With optB86b-vdW, we obtain for tetragonal ZnPd2Ta3 in #99 a density of states within about 0.2 eV of the Fermi level of 0.758 states/eV per atom.
Calculations on monoclinic Cu2Lu2Sr2Se3S3 in #8 (uniaxial [010] strain of +3%, laterally clamped) with HSE03+SOC yield a calculated smallest direct gap of 2.141 eV.
Calculations on tetragonal InAu2Y3 in #123 (-2% isotropic strain within the (100) plane) with DFT-r2SCAN yield a volume of 23.9 Å³/atom.
With DFT-r2SCAN, we obtain for rhombohedral MnCaF6 in #148 (ε_[0001] = -3%, uniaxial) (remark: without LO-TO splitting) a highest zone-center phonon of 635 cm-1.